DFT results

* cubic Pb6SiSe8 [F-43m, no. 216]: MACE-MPA-0 (machine-learned potential) longitudinal sound speed in the polycrystalline material 1.990 km s⁻¹, vt (polycrystal) 1.133 km s⁻¹, Debye characteristic temperature from elastic data 109.6 K